InGeSe₃ in R-3, No. 148; r2SCAN+rVV10; K_0 33 GPa
Mn₂RhPb in I-4m2, No. 119; r2SCAN; K_0 110 GPa
ZrCo2Si2 in I4/mmm; r2SCAN; K_0 200 GPa
ZnTi₆N₄ in Cmcm, No. 63; r2SCAN; K_0 215 GPa
Ag₂AlBS₄ in I-4, No. 82; r2SCAN; K_0 83 GPa
Ho₂Th in Immm, No. 71; r2SCAN; K_0 46 GPa
Co₃ZnB₂ in C2/m, No. 12; r2SCAN; K_0 214 GPa
Mo₂Fe₃Si in P6₃/mmc, No. 194; r2SCAN; K_0 219 GPa
Sm₃Mg₂Al in P-3m1, No. 164; r2SCAN; K_0 46 GPa
La2ZnNiO6 in R-3; r2SCAN+U; K_0 175 GPa
zirconium triselenide (ZrSe₃) in P2₁/m, No. 11; r2SCAN+rVV10; K_0 38 GPa
Ti₈C₃N₂ in R-3m, No. 166; r2SCAN; K_0 189 GPa
Zn₄BeS₅ in I-4m2, No. 119; r2SCAN+rVV10; K_0 85 GPa
SiNF in Pmn2₁, No. 31; r2SCAN+rVV10; K_0 82 GPa
Zr₂Mo₃Co in P6₃/mmc, No. 194; r2SCAN; K_0 183 GPa
RbGeBr3 in Pna21; r2SCAN+rVV10; K_0 14 GPa
Ti₃SnC in Cmcm, No. 63; r2SCAN; K_0 140 GPa
CaNi₅ in P6/mmm, No. 191; r2SCAN; K_0 139 GPa
Mg6Ni in P-1; r2SCAN; K_0 46 GPa
CuMg₂IrO₆ in P2₁/c, No. 14; r2SCAN+U; K_0 130 GPa
Hf₂MnSi₂ in C2/m, No. 12; r2SCAN; K_0 140 GPa
InSbTe3 in P21/m; r2SCAN+rVV10; K_0 30 GPa
CsCu₄S₃ in P4/mmm, No. 123; r2SCAN; K_0 51 GPa
Y₂SeS₂ in Pnma, No. 62; r2SCAN; K_0 77 GPa